Relaxed structures from a DFT study of these cases:
- C on O's site with added H near the interface of amorphous Al2O3 on amorphous InGaZnO4
- C on O's site near the interface of amorphous Al2O3 on amorphous InGaZnO4

They can include metastable forms and reference structures, such as a clean host or a free molecule. Learned potentials proposed many of the starting structures, and made any amorphous part.

A periodic cell (Al52CGa20HIn20O157Zn20, charge +5), relaxed in r2SCAN:
271
Lattice="11 0 0 0 11 0 0 0 25.6374" pbc="T T T"
O 7.52 9.456 0.234
O 0.251 9.877 0.206
Ga 8.274 3.726 0.273
In 2.552 3.904 0.469
Zn 6.916 0.239 0.69
Zn 3.516 0.549 0.705
O 5.636 7.17 0.671
Ga 5.651 5.276 1.042
In 9.374 9.073 1.005
O 8.949 5.277 1.129
In 10.891 6.107 1.056
In 3.525 7.468 1.111
O 5.77 3.215 1.163
O 1.351 7.669 1.193
O 3.793 5.324 1.42
O 9.063 2.633 1.57
Zn 10.957 2.834 1.586
O 0.382 0.919 1.713
O 3.255 9.904 1.73
O 3.022 2.174 1.775
Zn 1.396 9.631 1.809
O 0.964 4.412 2.085
O 5.748 0.288 2.38
O 8.722 10.599 2.399
O 9.689 7.509 2.485
Ga 5.642 2.116 2.553
O 6.38 5.566 2.816
Zn 8.429 5.872 2.922
Ga 10.292 0.286 3.033
O 4.215 7.712 3.104
Zn 8.744 2.9 3.413
O 0.339 9.7 3.479
Ga 2.766 2.052 3.571
In 4.198 9.915 3.568
Ga 1.602 4.844 3.718
O 7.055 2.147 3.788
O 4.526 2.727 3.948
Zn 4.947 4.726 3.866
Ga 10.724 7.918 3.945
O 1.014 6.559 4.009
In 6.05 7.373 4.133
In 7.317 10.943 4.058
O 10.055 1.507 4.387
O 9.434 4.443 4.36
Zn 2.858 7.153 4.352
O 5.982 9.415 4.471
O 2.872 0.505 4.565
O 1.591 3.147 4.564
O 3.218 5.209 4.662
O 7.989 6.9 4.784
Zn 1.435 10.107 5.037
O 2.921 8.896 5.145
Ga 5.824 2.491 5.429
Zn 10.764 3.324 5.384
O 6.235 4.314 5.396
O 8.759 10.086 5.356
O 10.673 8.132 5.754
O 6.601 0.925 5.915
In 8.23 5.082 5.925
O 5.168 6.937 6.006
In 9.749 0.591 6.348
In 8.645 8.269 6.421
In 2.757 4.083 6.526
Zn 2.944 0.887 6.607
O 4.359 2.584 6.687
O 0.763 10.816 6.712
O 0.743 4.67 6.793
Zn 0.277 6.541 6.77
In 3.896 8.273 6.904
O 9.792 2.626 6.976
Zn 5.599 5.313 7.02
O 9.3 6.37 7.301
O 4.174 10.423 7.335
O 1.742 7.748 7.569
O 7.023 8.778 7.635
In 6.396 10.805 7.611
O 2.131 2.379 7.754
O 7.3 4.492 7.772
O 3.872 5.296 7.894
Ga 0.834 9.366 7.86
O 8.452 0.46 8.044
In 8.029 2.579 8.485
In 0.28 3.236 8.464
Ga 4.256 2.324 8.589
O 10.139 9.147 8.621
O 6.064 1.784 8.722
Zn 8.52 5.547 8.944
O 4.196 8.252 9.029
Ga 3.934 10.141 9.252
O 1.943 9.771 9.351
O 9.412 3.866 9.526
Zn 2.219 7.654 9.516
In 6.366 8.098 9.483
O 3.58 0.919 9.588
O 10.887 1.374 9.733
Ga 4.348 5.364 9.682
O 5.858 10.184 9.804
In 9.399 10.903 9.843
O 6.007 6.086 9.914
Zn 1.646 0.612 9.966
O 4.091 3.543 10.033
O 8.391 7.133 10.103
Ga 10.016 8.004 10.11
O 1.118 3.838 10.324
O 0.501 7.003 10.332
Zn 6.266 1.032 10.547
O 8.178 1.499 10.559
O 3.201 6.421 10.788
Ga 2.667 3.046 11.124
In 9.822 2.634 11.287
O 9.801 9.427 11.308
In 1.096 5.506 11.607
O 2.102 1.414 11.69
Zn 7.413 6.496 11.7
Ga 4.192 7.604 11.863
O 3.525 9.397 11.904
O 5.989 7.908 12.06
O 5.415 1.268 12.23
O 7.34 4.58 12.399
O 2.508 4.17 12.537
O 5.237 5.08 12.57
Zn 4.928 10.498 12.619
O 10.197 1.071 12.767
O 9.963 4.075 12.756
C 6.119 4.238 12.772
Ga 1.003 1.178 13.101
Ga 9.84 8.942 13.098
O 8.406 7.704 13.162
Ga 2.322 9.126 13.342
O 0.624 8.28 13.395
Ga 6.125 2.289 13.548
O 3.359 7.26 13.47
Zn 3.55 5.268 13.574
O 0.717 5.663 13.651
Ga 6.782 8.327 13.786
Al 8.475 4.166 13.87
O 7.909 2.455 13.983
O 6.311 10.103 13.981
O 1.651 10.748 13.964
O 1.019 2.546 14.3
Al 0.171 4.112 14.262
O 9.534 9.876 14.64
In 9.268 0.97 14.721
Al 0.723 7.041 14.69
H 2.889 2.891 14.82
O 7.543 5.516 14.887
O 3.233 9.238 15.036
O 5.442 1.497 15.169
O 9.649 4.162 15.188
O 5.79 7.574 15.223
O 3.416 3.431 15.435
O 4.189 5.723 15.392
Al 3.754 7.554 15.392
Al 6.223 10.909 15.568
O 2.078 6.803 15.738
O 10.297 7.2 15.664
Al 2.08 10.44 15.719
Al 5.935 5.733 15.765
O 1.011 4.243 16.001
Al 8.751 6.368 15.999
Al 2.579 5.081 16.136
O 7.823 0.308 16.192
O 2.255 1.107 16.249
Al 1.105 2.42 16.155
Al 9.878 8.932 16.181
Al 4.772 2.672 16.339
O 8.219 8.128 16.32
O 0.562 9.654 16.334
O 10.379 1.905 16.36
O 5.823 4.072 16.554
O 5.568 9.743 16.715
Al 9.529 3.466 16.848
Al 6.564 8.194 16.94
O 8.814 5.125 17.302
O 3.989 7.705 17.301
O 7.926 2.779 17.377
O 6.579 6.338 17.377
O 2.787 10.215 17.578
Al 7.16 4.367 17.695
Al 7.862 1.082 17.799
O 4.322 1.976 17.856
O 2.618 5.19 17.883
Al 4.258 9.353 17.85
O 1.475 2.578 18.04
Al 2.647 1.097 18.128
Al 1.021 9.591 18.06
Al 2.777 6.894 18.358
O 10.166 9.079 18.408
O 10.266 3.463 18.516
O 1.394 7.955 18.532
O 6.436 0.481 18.625
Al 1.173 4.326 18.637
O 9.33 0.767 18.734
O 6.747 8.5 18.698
O 0.903 0.208 18.817
Al 10.864 1.775 18.812
O 0.091 5.73 18.769
Al 9.421 5.067 19.224
Al 7.189 6.791 19.197
Al 10.706 7.415 19.228
O 8.938 6.855 19.347
O 7.403 4.775 19.388
Al 5.127 1.524 19.461
O 4.543 9.357 19.628
Al 9.464 10.231 19.625
O 3.369 0.913 19.823
Al 6.368 9.951 19.823
O 3.434 6.753 19.977
O 1.854 4.244 20.334
O 5.967 2.812 20.44
O 5.92 6.415 20.388
O 0.454 1.879 20.504
O 7.992 10.165 20.506
Al 0.979 0.148 20.743
Al 6.114 4.637 20.824
Al 4.815 7.773 20.785
O 2.104 9.757 20.825
O 5.564 0.366 20.876
O 9.771 4.705 20.925
O 0.141 7.447 20.944
Al 3.777 10.513 20.94
O 10.461 10.29 21.035
Al 2.931 5.476 21.083
Al 1.296 3.007 21.495
O 6.177 8.809 21.455
O 4.351 4.565 21.646
Al 6.578 1.672 21.821
Al 0.044 5.78 21.824
Al 1.674 8.153 21.766
O 3.588 8.218 22.045
Al 7.576 9.626 22.148
O 8.248 2.338 22.238
O 1.806 6.261 22.184
O 7.17 4.848 22.313
Al 8.858 4.19 22.381
O 0.985 0.41 22.547
O 2.669 2.434 22.502
O 0.406 3.969 22.626
O 3.864 10.937 22.75
Al 4.115 3.358 22.923
Al 10.588 10.197 22.859
O 6.978 0.109 23.024
O 9.043 9.063 22.982
O 5.587 2.398 23.131
O 9.75 5.929 23.071
Al 2.454 0.826 23.315
O 0.752 8.814 23.257
O 4.995 6.415 23.648
Al 6.558 5.746 23.717
Al 9.239 7.445 23.747
Al 4.111 7.885 23.673
Al 5.331 10.817 23.757
Al 8.662 1.684 23.856
O 9.976 0.508 24.175
O 9.297 3.523 24.207
O 7.552 7.152 24.213
Al 0.082 3.902 24.316
O 5.324 9.111 24.257
O 4.029 3.456 24.694
O 2.803 8.041 24.822
O 2.142 0.512 24.98
Al 5.689 2.62 25.016
Al 1.02 8.367 24.997
O 6.674 4.595 25.108
O 7.472 1.943 25.18
O 0.982 5.133 25.172
O 10.245 7.637 25.208
Al 6.508 8.199 25.209
O 5.165 0.797 25.252
O 0.6 2.554 25.329
Al 0.42 0.711 25.467

A periodic cell (Al52CGa20HIn20O157Zn20, charge +7), relaxed in r2SCAN:
271
Lattice="11 0 0 0 11 0 0 0 25.6374" pbc="T T T"
O 7.516 9.458 0.247
O 0.239 9.877 0.23
Ga 8.266 3.716 0.274
In 2.555 3.91 0.456
Zn 6.88 0.236 0.647
Zn 3.499 0.536 0.667
O 5.641 7.172 0.693
In 10.878 6.101 1.026
In 9.363 9.058 1.024
Ga 5.653 5.275 1.068
O 8.946 5.258 1.14
In 3.527 7.453 1.113
O 5.79 3.209 1.177
O 1.351 7.65 1.225
O 3.793 5.321 1.424
O 9.054 2.61 1.576
Zn 10.947 2.842 1.568
O 0.394 0.928 1.719
O 3.015 2.166 1.734
O 3.261 9.912 1.749
Zn 1.404 9.611 1.807
O 0.955 4.421 2.093
O 5.781 0.269 2.405
O 9.671 7.473 2.513
O 8.743 10.542 2.475
Ga 5.684 2.105 2.566
O 6.382 5.556 2.876
Zn 8.414 5.859 2.928
Ga 10.312 0.286 3.025
O 4.213 7.699 3.142
Zn 8.744 2.879 3.414
Ga 2.766 2.029 3.516
O 0.326 9.662 3.473
In 4.233 9.899 3.568
Ga 1.619 4.834 3.709
O 7.056 2.151 3.846
O 4.518 2.702 3.935
Zn 4.989 4.684 3.93
Ga 10.691 7.895 3.969
In 7.312 10.895 4.067
O 0.975 6.513 4.163
Zn 2.812 7.182 4.342
In 6.004 7.322 4.268
O 10.057 1.47 4.411
O 9.389 4.418 4.399
O 2.821 0.489 4.548
O 5.967 9.371 4.55
O 1.626 3.124 4.574
O 3.24 5.234 4.634
O 7.961 6.891 4.879
Zn 1.451 10.004 4.991
O 2.987 8.889 5.226
Ga 5.772 2.435 5.449
Zn 10.749 3.338 5.401
O 8.624 10.05 5.539
O 6.121 4.269 5.575
O 10.706 8.166 5.79
O 6.46 0.814 5.87
In 8.122 5.031 5.928
O 5.244 6.877 6.244
In 9.764 0.565 6.349
In 2.826 4.089 6.431
Zn 2.596 1.035 6.456
In 8.685 8.199 6.534
O 4.225 2.448 6.646
Zn 0.348 6.472 6.655
O 0.811 10.827 6.653
O 0.813 4.567 6.769
O 9.847 2.586 7.016
In 3.889 8.182 7
O 9.399 6.28 7.254
Zn 5.637 5.352 7.474
In 6.5 10.606 7.505
O 1.793 7.742 7.589
Ga 0.879 9.393 7.827
O 4.442 10.012 7.806
O 7.398 4.416 7.861
O 3.749 5.138 7.964
O 7.212 8.674 7.996
O 8.487 0.42 8.061
O 2.218 2.082 8.068
Ga 4.257 2.087 8.539
In 8.059 2.504 8.478
In 0.321 3.214 8.532
O 6.074 1.54 8.608
O 10.198 9.164 8.616
Zn 8.766 5.468 8.886
O 1.953 9.859 9.317
O 5.838 5.983 9.546
O 9.494 3.818 9.598
Zn 2.08 7.753 9.551
O 10.929 1.444 9.72
Ga 3.378 4.793 9.718
O 4.01 7.962 9.745
Ga 3.956 9.905 9.669
Zn 1.731 0.809 9.775
O 1.542 4.421 9.768
In 9.512 -0.001 9.864
O 3.829 0.76 9.887
In 6.603 7.913 9.858
H 6.316 5.307 10.047
O 4.309 3.25 10.083
Ga 10.027 8.09 10.117
O 8.591 6.915 10.243
Zn 6.324 0.822 10.43
O 5.902 9.881 10.391
O 8.118 1.476 10.537
O 0.558 7.212 10.525
O 3.195 5.813 11.322
O 9.671 9.483 11.315
Ga 3.814 2.01 11.418
In 9.295 2.874 11.541
In 0.994 5.438 11.462
O 2.043 1.746 11.562
Ga 4.036 7.522 11.649
O 3.517 9.455 11.831
Zn 8.815 5.922 11.989
O 5.32 1.145 12.137
O 5.895 7.68 12.08
O 7.834 4.325 12.249
O 10.416 4.515 12.369
Zn 5.396 9.86 12.352
O 10.147 1.339 12.77
Ga 1.001 1.398 12.994
O 3.838 3.474 13.072
O 8.596 7.56 13.102
Ga 9.827 9.02 13.11
Ga 2.306 9.235 13.259
Zn 3.179 5.423 13.428
O 3.294 7.411 13.386
O 0.566 8.333 13.411
Ga 6.841 7.352 13.642
Ga 6.241 1.175 13.728
O 1.135 5.642 13.741
O 1.552 10.872 13.825
C 4.817 3.337 13.859
O 5.74 4.199 13.926
O 7.672 2.198 13.988
Al 7.74 4.02 13.981
O 6.427 10.37 13.981
O 1.017 2.789 14.166
Al 0.021 4.239 14.158
O 9.403 9.966 14.617
O 4.893 2.262 14.658
Al 0.638 7.127 14.721
In 9.413 1.147 14.783
O 9.36 3.945 14.787
O 7.399 5.768 14.752
O 3.181 9.349 14.961
O 5.643 7.566 15.092
O 3.968 5.779 15.289
Al 3.665 7.645 15.264
O 10.107 7.337 15.643
Al 7.05 10.017 15.629
Al 2.04 10.561 15.595
Al 5.703 5.678 15.678
O 1.97 7.026 15.817
O 2.929 3.607 15.861
Al 1.34 2.656 16.012
O 0.551 4.451 16.016
Al 2.308 5.244 16.143
Al 8.494 6.603 16.089
O 7.994 0.331 16.232
O 2.26 1.165 16.192
O 7.924 8.448 16.174
Al 9.87 9.095 16.221
O 0.547 9.759 16.241
O 10.551 2.019 16.318
Al 4.413 2.947 16.438
O 5.716 4.138 16.625
Al 9.741 3.648 16.661
O 5.649 9.729 16.676
Al 6.213 8.049 17.04
O 8.85 5.189 17.086
O 8.005 2.856 17.202
O 6.695 6.339 17.15
O 4.125 7.78 17.275
O 2.773 10.27 17.512
Al 7.221 4.39 17.599
Al 7.862 1.202 17.774
O 4.329 1.946 17.813
Al 4.277 9.516 17.788
O 2.515 5.348 17.875
O 1.503 2.684 18.008
Al 1.041 9.678 17.965
Al 2.61 1.154 18.089
Al 2.8 7.014 18.347
O 10.115 9.162 18.251
O 10.256 3.558 18.458
O 1.396 8.063 18.508
O 6.462 0.522 18.601
O 0.9 0.271 18.746
O 9.331 0.872 18.705
Al 10.876 1.869 18.699
Al 1.169 4.388 18.671
O 6.679 8.414 18.721
O 0.095 5.798 18.776
Al 9.453 5.099 19.193
Al 10.734 7.479 19.197
O 7.442 4.861 19.288
Al 7.242 6.807 19.317
O 8.97 6.917 19.252
Al 5.135 1.554 19.43
O 4.54 9.434 19.575
Al 9.463 10.322 19.553
O 3.36 0.968 19.791
Al 6.362 9.983 19.794
O 3.463 6.8 19.952
O 1.856 4.295 20.345
O 0.458 1.938 20.424
O 5.993 2.853 20.4
O 5.93 6.417 20.43
O 8 10.156 20.441
Al 0.973 0.208 20.684
O 5.567 0.41 20.848
Al 6.096 4.644 20.846
Al 4.821 7.812 20.773
O 2.107 9.813 20.806
O 9.75 4.775 20.901
O 0.138 7.513 20.917
Al 3.77 10.577 20.907
O 10.466 10.319 20.963
Al 2.935 5.526 21.078
O 6.175 8.847 21.419
Al 1.279 3.032 21.476
O 4.344 4.589 21.644
Al 6.585 1.702 21.807
Al 0.034 5.835 21.8
Al 1.673 8.212 21.75
O 3.589 8.242 22.034
Al 7.586 9.656 22.106
O 8.259 2.359 22.226
O 1.793 6.311 22.162
O 7.177 4.861 22.311
Al 8.881 4.216 22.375
O 0.959 0.471 22.492
O 2.648 2.469 22.502
O 0.354 3.98 22.6
O 3.859 10.972 22.722
Al 10.587 10.232 22.807
Al 4.104 3.375 22.919
O 9.046 9.086 22.943
O 6.973 0.125 22.991
O 5.586 2.424 23.112
O 9.749 5.968 23.055
O 0.755 8.868 23.245
Al 2.432 0.844 23.284
Al 6.557 5.756 23.723
O 4.996 6.437 23.657
Al 9.229 7.476 23.737
Al 4.098 7.901 23.669
Al 5.324 10.83 23.729
Al 8.67 1.702 23.844
O 9.978 0.516 24.159
O 9.294 3.538 24.213
O 7.549 7.168 24.216
Al 0.083 3.895 24.301
O 5.316 9.128 24.256
O 4.033 3.464 24.692
O 2.79 8.05 24.83
O 2.122 0.489 24.946
Al 5.691 2.638 25.008
Al 1.011 8.393 24.983
O 6.664 4.6 25.116
O 5.161 0.805 25.237
O 7.47 1.947 25.166
O 0.984 5.124 25.163
O 10.244 7.65 25.203
Al 6.494 8.205 25.211
O 0.597 2.55 25.324
Al 0.411 0.707 25.457

A periodic cell (Al52CGa20HIn20O157Zn20, charge +7), relaxed in r2SCAN:
271
Lattice="11 0 0 0 11 0 0 0 25.6374" pbc="T T T"
Ga 8.296 3.666 0.31
O 7.56 9.441 0.297
O 0.288 9.863 0.286
In 2.587 3.876 0.471
Zn 6.891 0.221 0.569
Zn 3.532 0.519 0.662
O 5.672 7.179 0.715
Ga 5.795 5.293 0.997
In 10.907 6.087 1.04
In 3.552 7.411 1.115
In 9.414 9.034 1.07
O 5.915 3.191 1.162
O 8.986 5.214 1.185
O 1.396 7.609 1.263
O 3.923 5.227 1.507
O 9.082 2.556 1.614
Zn 10.979 2.839 1.621
O 3.357 9.808 1.625
O 3.059 2.157 1.716
O 0.451 0.929 1.789
Zn 1.489 9.566 1.832
O 0.988 4.441 2.141
O 5.881 0.268 2.341
Ga 5.827 2.087 2.552
O 9.786 7.45 2.556
O 8.919 10.413 2.636
O 6.445 5.488 2.834
Zn 8.539 5.801 3.002
Ga 10.462 0.235 3.144
O 4.191 7.578 3.153
Zn 4.664 4.746 3.4
In 4.377 9.775 3.403
Ga 2.858 2.033 3.508
Zn 8.848 2.814 3.469
O 0.534 9.652 3.555
O 4.61 2.775 3.846
Ga 1.538 4.821 3.808
O 7.169 2.048 3.898
Ga 10.783 7.93 4.019
In 7.391 10.847 4.044
In 6.124 7.183 4.164
O 3.101 0.402 4.35
O 6.154 9.224 4.254
O 9.573 4.345 4.395
O 0.984 6.495 4.392
Zn 2.874 7.182 4.497
O 10.109 1.348 4.567
O 1.665 3.063 4.559
O 3.222 5.197 4.657
O 8.089 6.796 4.894
Zn 1.654 10.192 5.071
Ga 5.827 2.484 5.35
O 3.131 8.933 5.294
Zn 10.832 3.122 5.429
O 6.373 4.197 5.529
O 5.961 0.655 5.659
O 10.681 8.241 5.819
O 8.374 10.199 5.879
In 8.349 4.946 5.979
Zn 4.03 0.384 6.087
O 5.316 6.901 6.074
In 2.842 4.051 6.471
O 4.164 2.436 6.582
Zn 0.423 6.428 6.638
In 8.732 8.158 6.612
In 9.86 0.515 6.654
O 0.821 10.776 6.694
O 0.859 4.447 6.873
O 9.718 2.652 7.029
Zn 5.702 5.269 7.036
In 4.03 8.115 7.067
O 9.532 6.218 7.292
In 6.731 10.628 7.387
O 1.86 7.609 7.536
O 4.553 10.186 7.547
Ga 0.881 9.22 7.675
O 3.907 5.324 7.832
O 7.363 4.59 7.92
O 7.16 8.607 7.967
O 8.471 0.47 8.303
O 6.11 1.652 8.354
O 10.181 9.048 8.399
Ga 4.269 2.113 8.469
In 7.989 2.613 8.5
O 2.31 2.231 8.61
In 0.27 3.203 8.608
Zn 8.754 5.53 8.941
O 2.106 9.731 9.166
O 4.343 8.101 9.254
O 10.855 1.244 9.369
Ga 4.071 9.989 9.449
Zn 2.239 7.67 9.518
Zn 1.61 0.533 9.597
O 9.428 3.808 9.641
Ga 4.183 5.241 9.634
O 4.105 0.786 9.866
O 4.334 3.431 9.897
In 6.543 7.982 9.857
Ga 10.016 8.144 9.959
O 5.864 5.927 10.117
O 1.424 4.107 10.204
O 8.539 7.013 10.215
In 9.328 0.265 10.275
Zn 6.026 1.014 10.31
O 0.511 7.191 10.325
O 5.97 9.987 10.437
Ga 2.69 2.813 10.564
O 7.793 1.682 10.679
H 6.373 5.357 10.726
O 3.122 6.279 10.826
O 9.68 9.475 11.248
O 1.942 1.396 11.412
In 1.018 5.599 11.494
In 9.057 3.075 11.64
O 3.511 9.313 11.826
Ga 4.059 7.491 11.908
Zn 8.801 6.068 11.967
O 7.62 4.575 12.202
O 5.889 7.817 12.208
O 10.287 4.69 12.344
Zn 5.451 9.874 12.33
O 5.086 2.148 12.356
O 3.576 3.792 12.415
O 9.995 1.307 12.511
C 4.708 3.315 12.789
Ga 0.864 1.383 12.861
Ga 9.845 8.944 13.014
O 8.526 7.583 13.16
O 0.646 8.291 13.185
Ga 2.242 9.397 13.182
O 3.357 7.141 13.525
O 1.215 5.564 13.629
O 5.41 3.94 13.652
Ga 6.148 1.578 13.773
Zn 3.283 5.184 13.779
Ga 6.788 7.474 13.82
O 1.384 10.901 13.826
O 7.759 2.415 13.893
Al 7.587 4.211 13.931
O 6.199 10.716 13.871
O 0.863 2.804 13.998
Al 10.95 4.322 14.108
Al 0.825 7.096 14.503
O 9.476 9.93 14.482
In 9.246 1.008 14.701
O 9.249 4.493 14.752
O 7.118 5.757 14.784
O 3.02 9.29 14.9
O 10.271 7.212 15.298
O 5.626 7.679 15.262
O 5.272 1.556 15.413
Al 3.606 7.62 15.395
O 3.981 5.774 15.53
Al 1.903 10.498 15.642
O 2.934 3.54 15.696
Al 8.792 6.28 15.707
Al 6.087 10.981 15.728
O 1.92 6.922 15.796
Al 1.253 2.631 15.889
O 0.533 4.402 15.953
Al 5.647 5.817 15.998
Al 9.809 8.898 15.959
O 7.776 0.317 16.147
O 10.39 2.092 16.058
O 2.103 1.127 16.172
Al 2.284 5.169 16.209
O 8.194 8.051 16.151
O 0.411 9.668 16.281
Al 4.46 2.858 16.373
O 5.733 4.125 16.614
Al 9.664 3.632 16.706
O 5.484 9.73 16.734
Al 6.583 8.244 16.929
O 8.766 5.2 17.104
O 7.998 2.838 17.169
O 3.857 7.751 17.294
O 6.482 6.435 17.439
O 2.677 10.243 17.498
Al 7.194 4.349 17.634
Al 7.847 1.181 17.731
Al 4.136 9.384 17.846
O 4.165 2.065 17.888
O 2.427 5.268 17.927
O 1.38 2.655 17.975
Al 0.896 9.618 18.025
Al 2.524 1.147 18.081
Al 2.681 6.949 18.396
O 6.391 0.59 18.539
O 10.184 3.526 18.478
O 10.114 9.115 18.485
O 1.316 8.012 18.563
O 9.312 0.842 18.658
Al 1.081 4.348 18.723
O 6.817 8.595 18.665
O 0.849 0.251 18.78
Al 10.836 1.853 18.786
O 0.013 5.768 18.831
Al 7.164 6.857 19.172
O 7.434 4.757 19.326
Al 9.37 5.087 19.287
Al 10.639 7.467 19.286
Al 5.046 1.581 19.428
O 8.889 6.866 19.391
O 4.524 9.376 19.596
Al 9.435 10.326 19.613
O 3.282 0.914 19.806
Al 6.35 10.02 19.776
O 3.412 6.779 19.979
O 5.943 2.842 20.423
O 1.835 4.266 20.376
O 5.915 6.43 20.357
O 0.444 1.931 20.472
O 7.956 10.298 20.491
Al 0.978 0.186 20.705
O 5.521 0.404 20.82
Al 6.116 4.656 20.8
Al 4.807 7.796 20.767
O 2.08 9.764 20.833
Al 3.746 10.536 20.91
O 9.774 4.702 20.961
O 0.111 7.467 20.997
O 10.436 10.364 21.028
Al 2.924 5.501 21.099
O 6.184 8.833 21.405
Al 1.297 3.004 21.521
O 4.358 4.607 21.658
Al 6.573 1.686 21.791
Al 1.665 8.173 21.775
Al 0.045 5.788 21.852
O 3.6 8.219 22.055
Al 7.582 9.65 22.105
O 8.253 2.347 22.244
O 1.803 6.284 22.208
O 7.179 4.868 22.292
Al 8.861 4.19 22.404
O 0.983 0.473 22.514
O 2.687 2.461 22.531
O 0.41 3.965 22.656
O 3.855 10.939 22.727
Al 10.597 10.235 22.838
Al 4.136 3.391 22.928
O 6.953 0.111 22.991
O 9.044 9.084 22.96
O 5.604 2.421 23.119
O 9.758 5.931 23.111
Al 2.455 0.837 23.3
O 0.762 8.866 23.278
Al 6.59 5.766 23.7
O 5.019 6.42 23.716
Al 9.256 7.473 23.742
Al 4.116 7.88 23.681
Al 5.321 10.805 23.715
Al 8.703 1.687 23.846
O 10.005 0.501 24.2
O 9.319 3.504 24.239
O 7.573 7.172 24.227
Al 0.103 3.878 24.34
O 5.33 9.115 24.278
O 4.083 3.487 24.713
O 2.801 7.996 24.839
O 2.139 0.491 24.965
Al 5.722 2.614 24.992
Al 1.034 8.383 25
O 6.739 4.605 25.091
O 5.17 0.798 25.215
O 7.5 1.917 25.163
O 1.031 5.098 25.201
O 10.27 7.642 25.226
Al 6.528 8.21 25.222
O 0.611 2.54 25.381
Al 0.439 0.696 25.507
